When C18H12N4 (P-1) (-1.5% biaxial strain in the (001) plane) is calculated with HSE06+D3, the CBM effective mass is 1.63 m_0.
When SnC2O4 (C2/c) is calculated with vdW-DF-cx (remark: doubtful), the CBM effective mass is 3.56 m_0.
We ran TM on rhombohedral MgB2GeO6 (R-3) (+4.5% shear strain between [1-100] and [0001]) and found that its CBM effective mass is 1.06 m_0.
When tetragonal CuCd2AlTe4 (I-42m) is calculated with DFT-LDA, the CBM effective mass is 0.08 m_0.
When rhombohedral ordered Mg0.4Zn0.6S0.4Te0.6 (R3m) (-3% uniaxial strain along [1-100]) is calculated with r²SCAN, the CBM effective mass is 0.23 m_0.
When rhombohedral Pb4SnSe2Te3 (R3m) is calculated with TASK (remark: doubtful), the CBM effective mass is 0.23 m_0.
We ran mTASK on tetragonal In2WO6 (I-42m) and found that its CBM effective mass is 0.45 m_0.
When BaZrIrAl (F-43m) is calculated with HSE, the CBM effective mass is 0.22 m_0.
We ran HSEsol on tetragonal ordered In0.2Al0.8As0.2Sb0.8 (I-4) (at 1 GPa) and found that its CBM effective mass is 0.34 m_0.
When Sr2CaBi2 (Cmc21) is calculated with DFT-LDA (remark: doubtful: the gap is so narrow that the bands may be inverted), the CBM effective mass is 0.07 m_0.
We ran r²SCAN on tetragonal Pb4ZnS3Se2 (I4mm) (on the lattice of Pb4CdS3Se2) and found that its CBM effective mass is 0.25 m_0.
We ran r2SCAN+D4 on triclinic C2H6N10O2 (P-1) (+1% biaxial strain in the (001) plane) (remark: doubtful) and found that its CBM effective mass is 5.31 m_0.